Calculated properties

[BEEF-vdW] Ni₄Pd₃ (I4/mmm): V/N = 13 Å³ per atom
[DFT-PBEsol] ZnNi3O4 (Pm-3n): V/N = 9 Å³ per atom
[PET-OMat-S (machine-learned potential)] Ba₆Zn₂CdIn₃ (Immm): V/N = 38 Å³ per atom
[DFT-r2SCAN] Sr₃In₂O₅Te (P4/mmm): V/N = 18 Å³ per atom
[DFT-PBEsol] Ba₂Hf₂ZrO₈ (C2/m): V/N = 16 Å³ per atom
[DFT-PBEsol] PbSiCSn (Pmm2): V/N = 21 Å³ per atom
[r2SCAN+D3(BJ)] C₈H₂Cl₄O₄ (C2/m), under 6 GPa: V/N = 11 Å³ per atom
[DFT-PBEsol] CaBiSe₂Br (C2/m), biaxially strained by -0.75% in the (001) plane: V/N = 29 Å³ per atom
[DFT-r2SCAN] RhIn₃ (P4₂/mnm): V/N = 22 Å³ per atom
[optB88-vdW] Nb₂CSe₂ (R3̄m), initial space group C2/m: V/N = 18 Å³ per atom
[SevenNet-0 (machine-learned potential)] Li₄ZrS₄ (I4̄2m): V/N = 23 Å³ per atom
[SevenNet-l3i5 (machine-learned potential)] MnFePtCo (Imm2), -2.4% uniaxial deformation along [100]: V/N = 12 Å³ per atom
[SevenNet-l3i5 (machine-learned potential)] Lu₄Co₂NiZn (R3̄m): V/N = 18 Å³ per atom
[DFT-r2SCAN] Mg₂ZrAg (I4/mmm): V/N = 20 Å³ per atom
[MS0] Li3AcSb2 (P-3m1): V/N = 24 Å³ per atom
[DFT-PBEsol] IrCr2BiO8 (Cmmm): V/N = 11 Å³ per atom
[r2SCAN+D3(BJ)-ATM] VWS3Se (P3m1), at 2 GPa: V/N = 18 Å³ per atom
[DFT-r2SCAN] Mg₂NiAu₃Zn₁₀ (Cm): V/N = 15 Å³ per atom
[SevenNet-l3i5 (machine-learned potential)] ordered Cd₀.₈Zn₀.₂Se₀.₆S₀.₂Te₀.₂ (C2), C2 site ordering, fraction of unlike pairs = 40%: V/N = 29 Å³ per atom
[PET-OMat-S (machine-learned potential)] Zn₂LaAuTe₄ (P2/m): V/N = 28 Å³ per atom
[DFT-PBEsol] GaB4P5 (R3m): V/N = 13 Å³ per atom
[MACE-MPA-0 (machine-learned potential)] ScAg₃As₂O₈ (C2/m), biaxially strained by +2.4% in the (100) plane: V/N = 15 Å³ per atom
[PBEsol+D3(BJ)] Rb₂Sn₂SbBi (P3m1): V/N = 37 Å³ per atom
[DFT-r2SCAN] Cd₈S₃O₂SeTe₂ (Pmm2): V/N = 25 Å³ per atom